Simulation summary

crystal; space group; case; method; result
LiYbPb; -; (11-20) film, about 10 Å thick, with Ag for the outermost Li; HISS; calculated band gap 0.0 eV
Sc2CrPt9; P4/mmm; Mn_Sc defect, 1 out of 4; DFT (r2SCAN); substitution energy 2.5 eV
Sr2FeRuO6; Fm-3m; -; HISS; bulk modulus 192 GPa
VW; Fd-3m; (110) surface, 8.7 Å film; AM05; density of states within about 0.2 eV of the Fermi level 1.017 states/eV per atom
VPtGa; I4mm; neutral v_Pt defect, 27-site supercell, all Δμ = 0 relative to the elemental phases; PET-MAD-S 1.6 (machine-learned potential); defect formation energy 2.1 eV
(010)-oriented Ge5Si surface; P21/m; 4.0-Å-thick slab passivated with hydrogen; hybrid DFT (HSE06); ionization energy 5.3 eV
La3Pt4Ge4; Immm; neutral Ge vacancy (3-fold site), 33-atom cell, from the pure elements; PET-OMat-S (machine-learned potential); defect formation energy 2.0 eV
W2Si; P-31m; -; AM05; calculated band gap 0.0 eV